CoNi2 [C2/c], (110)-oriented surface, 10.6 Å film by r2SCAN+rVV10 (remark: doubtful: it includes the strain energy of another functional's geometry) => surface energy 3.07 J/m²
Ga2Se3 [C2/m] by rVV10 => orientationally averaged effective hole mass (harmonic average) 0.562 m_0
GdCu4In [F-43m], Vac_Gd×, 24-atom cell by PBEsol+SOC (remark: doubtful) => net spin magnetization integrated over the cell 21.32 μ_B, largest on-site spin moment 6.767 μ_B, largest orbital moment magnitude on any atom 0.043 μ_B
TiNbMnRu [P4mm], (110)-oriented surface, 15.0 Å film by HSE06 hybrid DFT => computed bandgap 0.00 eV
Fe4Co2Pt5Ni5 [Amm2], Ag_Pt (next to 2 Co, 4 Fe, 2 Ni and 4 Pt), 1 in 10 by vdW-DF2 => D(E) averaged from about 0.4 eV below to about 0.4 eV above EF 0.958 states/eV per atom, spin polarization near the Fermi level -53.13 %, net spin magnetization integrated over the cell 38.5 μ_B, largest on-site spin moment 2.859 μ_B
MgTl2SiSe4 [I-42m], (100)-oriented surface, 7.9 Å film by r2SCAN meta-GGA => electron affinity 4.83 eV
Mg2Zn3S4Se [Cm], Vac_S× (site 4 of 4), 30-atom cell, from the pure elements by SCAN+rVV10 (remark: doubtful: it includes the strain energy of another functional's geometry) => defect formation enthalpy ΔHf 4.62 eV
AlN [Fm-3m], Cl substituting for N, 3.7% Cl by r2SCAN meta-GGA => length of lattice vector a 4.090 Å, mean distance between the dopant and its 6 nearest neighbours 2.238 Å, relative variation of the volume per atom 3.942 %
SrCu2B2O6 [I4/mcm], F_i×, 44-atom cell by HSE06 hybrid DFT (remark: not the ground state) => computed E_LUMO − E_HOMO 0.294 eV, net spin magnetization integrated over the cell 7 μ_B, largest on-site spin moment 0.775 μ_B
β-Ge3N4, Mn_Ge, 1 in 18 by DFT-LDA => net spin magnetization integrated over the cell 3 μ_B, largest on-site spin moment 2.482 μ_B
Li3NdBi2 [P-3m1] by r2SCAN meta-GGA => D(E) averaged from about 0.2 eV below to about 0.2 eV above EF 1.118 states/eV per atom, spin polarization near the Fermi level 80.68 %, largest on-site spin moment 3.102 μ_B
In2Bi3Sb [P-6m2] by PET-OMat-S (machine-learned potential) => average volume per atom 31.5 Å3/atom